DFT results

* rhombohedral ordered Mg0.8Hg0.2O (space group R-3m, no. 166): r²SCAN average electron effective mass 0.46 m_0
* rhombohedral ordered Sc0.75In0.25N (space group R-3m, no. 166): GGA-PBEsol average electron effective mass 0.42 m_0
* monoclinic Li2Nb4O11 (space group C2/m, no. 12), at 9 gigapascals: rev-vdW-DF2 (remark: doubtful) average electron effective mass 1.10 m_0
* monoclinic In2GeSiO7 (space group Cm, no. 8), (001) in-plane biaxial strain of -2%: GGA-PBEsol average electron effective mass 0.30 m_0
* rhombohedral NaBiTi2O6 (space group R3, no. 146): r2SCAN+rVV10 average electron effective mass 1.51 m_0
* orthorhombic Ag5PS4Cl2 (space group Amm2, no. 38), (010) in-plane biaxial strain of -0.8%: GLLB-SC average electron effective mass 0.25 m_0
* rhombohedral ordered In0.5Al0.5Sb (space group R3m, no. 160), (0001) in-plane biaxial strain of +0.75%: GGA-PBEsol average electron effective mass 0.03 m_0
* rhombohedral InAlO3 (space group R-3c, no. 167): GGA-PBEsol average electron effective mass 0.28 m_0
* orthorhombic TlCl (space group Cmcm, no. 63), (100) in-plane biaxial strain of -0.5%: GGA-PBEsol average electron effective mass 0.28 m_0; vs experiment: unstrained TlCl (Pm-3m): electron mass = 0.56 m_e (polaron mass, low temperature, cyclotron resonance)
* rhombohedral Li2HfMoO6 (space group R3, no. 146): GGA-PBEsol (remark: doubtful) average electron effective mass 1.31 m_0
* orthorhombic ordered W0.5Mo0.5O3 (space group Cmm2, no. 35), uniaxially strained by +1% along [100]: vdW-DF-C09 (remark: doubtful) average electron effective mass 0.43 m_0
* tetragonal Sr2MgWO6, (001) in-plane biaxial strain of -2.4%: GGA-PBE (remark: doubtful) average electron effective mass 1.29 m_0
* HgMg3S2Se2 (space group Cmm2): AM05 average electron effective mass 0.17 m_0
* In3AlGa2As6 (space group P31m): r²SCAN average electron effective mass 0.05 m_0
* Mg2HfGeO6 (space group R3): GGA-PBE average electron effective mass 0.45 m_0
* monoclinic Ga2S3 (space group Cc): rev-vdW-DF2 average electron effective mass 0.24 m_0